crystal & space group & system & theory & remark & result & observed \\
\hline
vacuum-separated HfO2 (011) slab containing 8 cation planes and constructed from the non-centrosymmetric orthorhombic structure (space group Pca2_1) & - & polar direction c, strained +1.5% along both in-plane directions, compensating ions added per 38 Å² cell: 1 OH⁻ on the positive side, 1 H⁺ on the negative side & PBEsol on r2SCAN+rVV10 geometries & not checked against measurements & surface energy per unit area (mean of both faces, relative to the equally strained crystal and free H2O at 0 K) 1.2 J/m²; energy relative to the bulk monoclinic (P21/c) phase without strain and free H2O at 0 K 424.1 meV per cation; excess energy of the equally strained parent bulk over the zero-strain bulk monoclinic polymorph (P21/c) 76.9 meV per cation; formation energy per pair of surface charges from the clean film and H2O (negative when energetically favoured) -2.541 eV & - \\
vacuum-separated Hf0.5Zr0.5O2 (011) slab containing 8 cation planes and constructed from the non-centrosymmetric orthorhombic structure (space group Pca2_1) & - & polar axis c, Hf and Zr in alternate planes, at -1.5% biaxial strain, with 1 × (OH⁻ added on the positive face and H⁺ added on the negative face) per 36 Å² cell & HSE06 on r2SCAN+rVV10 geometries & not checked against measurements & surface energy per unit area (mean of both faces, relative to the equally strained crystal and free H2O at 0 K) 1.1 J/m²; energy relative to the bulk monoclinic (P21/c) phase without strain and free H2O at 0 K 384.6 meV per cation; excess energy of the equally strained parent bulk over the zero-strain bulk monoclinic polymorph (P21/c) 84.4 meV per cation & - \\
RuAl & Pm-3m & (6 -1 1) surface, unreconstructed, vicinal to Al-ended (100), third lowest-energy edge termination in PBEsol at midway chemical potentials, whose least coordinated atom is Al with 7 neighbours, with 1 fewer Al atom per period than the crystal and its terraces would have & LDA on rescaled PBEsol geometries & not checked against measurements & surface energy per unit area (chemical potentials midway between the pure elements' limits) 2.1 J/m² & - \\
free-standing ZrO2 slab (parent phase: monoclinic P21/c, orientation: (001), cation layers: 5) & - & zero adsorbate coverage & r2SCAN+rVV10 & not checked against measurements & surface energy per unit area (mean of both faces) 1.8 J/m²; ΔE vs. bulk monoclinic (P21/c) 608.3 meV per cation; magnitude of the vacuum potential step across the slab 0.02 eV & - \\
isolated slab of 10 cation layers cleaved from bulk rutile TiO2 (P42/mnm) along the (001) plane & - & zero adsorbate coverage & PBEsol in Quantum ESPRESSO on r2SCAN+rVV10 geometries & not checked against measurements & surface energy per unit area (mean of both faces) 1.3 J/m² & - \\
free-standing α-Ga2O3(0001) thin film (corundum, R-3c, 4 cation layers) & - & pristine surface, indexed using lattice parameters 5.0, 5.0 and 13.4 Å & r2SCAN+rVV10 & not checked against measurements & surface energy per unit area (mean of both faces) 1.5 J/m²; energy relative to the bulk β (C2/m) phase 503.6 meV per cation; energy of the crystal that it was cut from relative to the bulk β (C2/m) phase -1.3 meV per cation; magnitude of the vacuum potential step across the slab 0.00 eV & - \\
molybdenum & Im-3m & (310)-oriented surface, vicinal to (110), no surface reconstruction & RPBE on rescaled PBEsol geometries & not checked against measurements & surface energy per unit area 2.9 J/m² & Mo (Im-3m): mean surface energy = 1.96 J/m² (solid at melting point) \\
zirconium disilicide & Cmcm & (130)-oriented surface, outer planes as cut: Si/Zr/Si/Si at depths of 0.0/0.1/0.3/1.7 Å, axes: 3.7 × 14.8 × 3.7 Å & optB88-vdW//rev-vdW-DF2 & not checked against measurements & surface energy per unit area 2.5 J/m² & - \\